{"formula": "C2H4(ads) → 2 CH2(ads) on Ru(10-11)", "xc": "optB88-vdW//rev-vdW-DF2", "remark": "not checked against measurements", "ΔE_rxn (species adsorbed separately) [eV]": -0.19}
{"formula": "reaction CO2* → CO* + O* on Mo(110) precovered with 10.7 CO per nm²", "case": "cell cross-section 1.12 nm^2", "xc": "rev-vdW-DF2", "remark": "not checked against measurements", "ΔE_rxn (species adsorbed separately) [eV]": -1.07}